| compound | symmetry | theory | mean distance from W to its 10 nearest neighbours [Å] |
|---|---|---|---|
| orthorhombic Cr<sub>3</sub>Si<sub>8</sub>W | C222 | DFT (r2SCAN) | 2.564 |